Computed values

DFT (r2SCAN) run on Zr4AuGeC2 (space group P-6m2, #187) finished: unscreened plasma energy of free electrons = 3.39 eV, least unscreened plasma energy over polarisations = 1.95 eV, lowest plasmon = 16.49 eV, sunlight absorbed by an opaque piece = 45 %, daylight through a 10 nm film = 25 %, width of hyperbolic range = 0.00 eV
r2SCAN+rVV10 run on La4AuAsS2 (space group P2/m, #10) finished: shear modulus = 31.1 GPa, Young's modulus = 81.9 GPa, Poisson ratio = 0.32, density = 6.75 g/cm³, hydrostatic bulk modulus = 75.4 GPa, universal anisotropy index = 1.1